{"formula": "tetragonal Tl2TiBr5Cl", "sg": "I4mm, tetragonal", "xc": "r2SCAN+rVV10 shifted to the HSE06 gap", "ordinary-ray index of refraction at a wavelength of 589 nm": 2.48, "RI at 589 nm (along c)": 2.49}
{"formula": "tetragonal BaYS2F", "sg": "P4/mmm, tetragonal", "xc": "r2SCAN+rVV10 shifted to the HSE06 gap", "ordinary-ray index of refraction at a wavelength of 589 nm": 2.29, "RI at 589 nm (along c)": 2.05}
{"formula": "RbTlCuCl5", "sg": "C2/c", "xc": "r2SCAN+rVV10 shifted to the HSE06 gap", "b-axis refractive index at 589 nm": 1.40, "n(589 nm) at 38° from the a axis": 1.70, "n at 589 nm along the indicatrix axis 16° from the crystallographic c axis": 2.07}
{"formula": "trigonal MnSnF6", "sg": "P312, trigonal", "xc": "r2SCAN+U shifted to the HSE06 gap", "ordinary-ray index of refraction at a wavelength of 589 nm": 1.49, "RI at 589 nm (along c)": 1.51}
{"formula": "Mg(HSeO3)2·4H2O", "sg": "C2/c", "xc": "r2SCAN+rVV10 shifted to the HSE06 gap", "b-axis refractive index at 589 nm": 1.58, "n(589 nm) at 22° from the a axis": 1.61, "n at 589 nm along the indicatrix axis 15° from the crystallographic c axis": 1.65}
{"formula": "trigonal K2Pa(PO4)2", "sg": "P-3, trigonal", "xc": "r2SCAN shifted to the HSE06 gap", "ordinary-ray index of refraction at a wavelength of 589 nm": 1.58, "RI at 589 nm (along c)": 1.59}
{"formula": "tetragonal K4CoO4", "sg": "P42/nmc, tetragonal", "xc": "r2SCAN+U shifted to the HSE06 gap", "ordinary-ray index of refraction at a wavelength of 589 nm": 1.86, "RI at 589 nm (along c)": 1.88}
{"formula": "monoclinic Rb3Sm2YTe6", "sg": "C2/m, monoclinic", "xc": "r2SCAN+rVV10 shifted to the HSE06 gap", "refractive index at 589 nm normal to the ab plane": 2.58, "b-axis refractive index at 589 nm": 2.86, "refractive index n_a at 589 nm": 2.86}
{"formula": "triclinic NaLi2NpBr8", "sg": "P-1, triclinic", "xc": "r2SCAN+rVV10 shifted to the HSE06 gap", "n(589 nm) at 19° from the a axis": 1.83, "n at 589 nm along the indicatrix axis 38° from the crystallographic c axis": 2.02, "index of refraction at 589 nm along a principal axis tilted 22° from b": 2.33}
{"formula": "Gd2Si2O7", "sg": "Pnma", "xc": "r2SCAN shifted to the HSE06 gap", "refractive index n_a at 589 nm": 1.74, "b-axis refractive index at 589 nm": 1.75, "RI at 589 nm (along c)": 1.74}
{"formula": "rhombohedral Rb4MgBr6", "sg": "R-3c, rhombohedral", "xc": "r2SCAN+rVV10 shifted to the HSE06 gap", "ordinary-ray index of refraction at a wavelength of 589 nm": 1.70, "RI at 589 nm (along c)": 1.71}
{"formula": "orthorhombic K3AuGe4", "sg": "Pmmn, orthorhombic", "xc": "r2SCAN shifted to the HSE06 gap", "refractive index n_a at 589 nm": 3.84, "b-axis refractive index at 589 nm": 3.26, "RI at 589 nm (along c)": 4.00}
{"formula": "monoclinic Ag2BiCl5", "sg": "C2/c, monoclinic", "xc": "r2SCAN shifted to the HSE06 gap+SOC", "n at 589 nm along the indicatrix axis 23° from the crystallographic c axis": 2.27, "n(589 nm) at 42° from the a axis": 2.32, "b-axis refractive index at 589 nm": 2.37}
{"formula": "trigonal MgCoTeO6", "sg": "P-31c, trigonal", "xc": "r2SCAN+U shifted to the HSE06 gap", "ordinary-ray index of refraction at a wavelength of 589 nm": 2.51, "RI at 589 nm (along c)": 2.20}
{"formula": "monoclinic CuSeO3", "sg": "P21/c, monoclinic", "xc": "r2SCAN+rVV10 shifted to the HSE06 gap", "refractive index at 589 nm for light polarized almost perpendicular to the bc plane": 1.89, "b-axis refractive index at 589 nm": 2.09, "n at 589 nm along the indicatrix axis 8° from the crystallographic c axis": 2.17}
{"formula": "monoclinic C14H19NO3", "sg": "P21, monoclinic", "xc": "r2SCAN+rVV10 shifted to the HSE06 gap", "b-axis refractive index at 589 nm": 1.61, "refractive index at 589 nm for light polarized almost perpendicular to the bc plane": 1.68, "n at 589 nm along the indicatrix axis 7° from the crystallographic c axis": 1.75}
{"formula": "orthorhombic FeAmO3", "sg": "Pnma, orthorhombic", "xc": "r2SCAN+U shifted to the HSE06 gap", "refractive index n_a at 589 nm": 2.40, "b-axis refractive index at 589 nm": 2.50, "RI at 589 nm (along c)": 2.43}
{"formula": "monoclinic KN2SO2F5", "sg": "P21/m, monoclinic", "xc": "r2SCAN+rVV10 shifted to the HSE06 gap", "b-axis refractive index at 589 nm": 1.45, "n(589 nm) at 11° from the a axis": 1.62, "n at 589 nm along the indicatrix axis 22° from the crystallographic c axis": 1.69}
{"formula": "monoclinic Na5EuTaP4", "sg": "Cc, monoclinic", "xc": "r2SCAN shifted to the HSE06 gap", "n(589 nm) at 31° from the a axis": 2.40, "b-axis refractive index at 589 nm": 2.55, "n at 589 nm along the indicatrix axis 30° from the crystallographic c axis": 2.80}
{"formula": "trigonal YMnInBr6", "sg": "P-31c, trigonal", "xc": "r2SCAN+U+rVV10 shifted to the HSE06 gap", "ordinary-ray index of refraction at a wavelength of 589 nm": 2.04, "RI at 589 nm (along c)": 2.05}
{"formula": "tetragonal Cs4ReO5", "sg": "I4, tetragonal", "xc": "r2SCAN+rVV10 shifted to the HSE06 gap", "ordinary-ray index of refraction at a wavelength of 589 nm": 2.51, "RI at 589 nm (along c)": 1.97}
{"formula": "monoclinic CsAtBr4", "sg": "C2/c, monoclinic", "xc": "r2SCAN+rVV10 shifted to the HSE06 gap", "n at 589 nm along the indicatrix axis 13° from the crystallographic c axis": 2.15, "b-axis refractive index at 589 nm": 2.29, "n(589 nm) at 19° from the a axis": 2.62}
{"formula": "rhombohedral CsRb2Au3Sb2", "sg": "R-3m, rhombohedral", "xc": "r2SCAN+rVV10 shifted to the HSE06 gap", "ordinary-ray index of refraction at a wavelength of 589 nm": 3.92, "RI at 589 nm (along c)": 3.93}
{"formula": "orthorhombic CuPtGaO4", "sg": "Imma, orthorhombic", "xc": "r2SCAN shifted to the HSE06 gap", "refractive index n_a at 589 nm": 4.23, "b-axis refractive index at 589 nm": 3.75, "RI at 589 nm (along c)": 3.79}